Simulation summary

* TaN(001)/a-Al2O3/TaN(001) MIM structure with 4.8 added oxygen atoms per nm², O atom (bonded to 1 Si at 1.69 Å, 1 Al at 1.84 Å and 1 Ta at 2.23 Å; bonded to the added Si; 2.1 Å into the amorphous Al2O3 from the electrode's outer plane) at Si on Al's site (2.9 Å into the amorphous Al2O3 from the electrode's outer plane) in a stack: LAK ΔSCF on r2SCAN geometries (remark: atoms' shifts narrowly missed their lab check; one small model of the interface; the stack has a lower, rebuilt form; the shift's zero is unsure by a few tenths of an eV) O 1s core-level shift relative to the mean binding energy 3 to 5.5 Å from the metal in defect-free amorphous Al2O3 0.60 eV
* amorphous In-Ga oxide (In:Ga = 1:2), O atom (neighbours Ga at 1.80 Å (which has 4 O), In at 2.07 Å (4 O), Ga at 2.21 Å (4 O); 2.54 Å from the defect) at an O vacancy holding two H (charge 0; as two H on metals; the missing O was bonded to 2 In and 1 Ga; nearest metals Ga at 1.9 Å, Ga at 2.7 Å, In at 2.9 Å, Ga at 3.2 Å and In at 3.3 Å): LAK ΔSCF on r2SCAN geometries (remark: not checked against measurements; a learned potential made the glass) ΔEB(O 1s) with respect to the pristine-film O average -0.99 eV
* interface model of orthorhombic Hf0.5Zr0.5O2(100) on a-SiO2, O atom (bonded to 1 H at 0.98 Å, 1 Si at 1.64 Å and 1 Hf at 2.30 Å; bonded to the added H; 0.7 Å into the amorphous SiO2 from the interface) at an O vacancy with added H (charge +3; 1.4 Å into the amorphous SiO2 from the interface) in a stack: HSE06 ΔSCF (remark: atoms' shifts narrowly missed their lab check; one small model of the interface; the alloy is an ordered stand-in; includes a wider rearrangement of the stack; atoms move off their sites; the passivant doesn't stay bonded at the defect; includes this model's interface dipole) O 1s core-level shift from the average line within undefected orthorhombic-phase Hf0.5Zr0.5O2 3.34 eV
* amorphous InGaZnO_x (In/Ga/Zn molar ratio 10/1/1), O atom (neighbours In at 2.08 Å (which has 5 O), In at 2.09 Å (5 O), In at 2.19 Å (5 O), In at 2.39 Å (6 O)), pristine, quenched model 5: LAK ΔSCF on r2SCAN geometries (remark: not checked against measurements; a learned potential made the glass) ΔEB(O 1s) with respect to the pristine-film O average 0.64 eV
* amorphous gallium zinc oxide with an atomic Ga:Zn ratio of 1:2, O atom (neighbours Ga at 1.82 Å (which has 4 O), Zn at 1.95 Å (4 O), Zn at 1.96 Å (4 O)), pristine, quenched model 5: LAK ΔSCF on r2SCAN geometries (remark: not checked against measurements; a learned potential made the glass) ΔEB(O 1s) with respect to the pristine-film O average 0.08 eV
* SiO2 film on a relaxed Si0.5Ge0.5(001) substrate, O atom (bonded to 2 Si at 1.61 to 1.65 Å with an angle of 134°; 3.4 Å from the defect's centre; 1.3 Å into the amorphous SiO2 from the interface) at a Ge dangling bond (backed by two Si and one Ge) (charge -1; 0.7 Å into the Si0.5Ge0.5 from the interface) in a stack: PBEsol ΔSCF on HSE06 geometries (remark: atoms' shifts narrowly missed their lab check; one small model of the interface; the alloy is an ordered stand-in) ΔBE (O 1s, same atom, with defect minus without) -0.67 eV, initial-state term of ΔEB(O 1s) relative to the same atom in the defect-free model -0.59 eV, core-hole screening contribution to the O 1s shift with respect to the same atom in the absence of the defect -0.08 eV
* amorphous Ga-Zn oxide (Ga:Zn = 2:1), O atom (neighbours Ga at 1.82 Å (which has 4 O), Ga at 1.91 Å (4 O), Ga at 1.92 Å (4 O); 1.72 Å from the defect) at an O vacancy (charge +2; the missing O was bonded to 2 Ga and 1 Zn; nearest metals Ga at 1.8 Å, Zn at 2.3 Å, Ga at 2.4 Å, Ga at 3.1 Å and Ga at 3.1 Å): r2SCAN ΔSCF (remark: not checked against measurements; a learned potential made the glass; without the cell's charged background, about 0.2 eV higher per unit of positive charge) ΔEB(O 1s) with respect to the pristine-film O average 0.93 eV
* fluorinated monoclinic HfO2(-111), with 18.3 F per nm², O atom (bonded to H and C; donating an H bond to F) of intact adsorbed EtCOOH, coverage 0.76 per nm²: r2SCAN ΔSCF on r2SCAN+rVV10 geometries (remark: not checked against measurements; the surface is metastable, as it has a lower form; a bond of the surface opens) core-level O 1s binding-energy shift (relative to O bonded to H and C in gaseous EtCOOH) 0.41 eV, initial-state part of the O 1s shift (relative to O bonded to H and C in gaseous EtCOOH) 1.83 eV, final-state (screening) part of the O 1s shift (relative to O bonded to H and C in gaseous EtCOOH) -1.42 eV